Computed values

r2SCAN+rVV10 predicts that the reaction Ru(dmbd)(CO)3 → Ru(dmbd)(CO)2* + CO* (Ru(dmbd)(CO)3 = tricarbonyl(2,3-dimethylbutadiene)ruthenium) at a full inhibitor layer of pyridine (bound by pyridine → C5H4N* + ½ H2; 4.5 per nm²), less one molecule per cell, on bare TiN(100) (1.78 nm² cell) has an atoms-in-molecules (AIM) charge of the reacting Ti atom at the transition state of 1.95 e, an atoms-in-molecules (AIM) charge of the reacting Ru atom at the transition state of 0.80 e and an atoms-in-molecules (AIM) charge of the reacting C atom at the transition state of 1.18 e.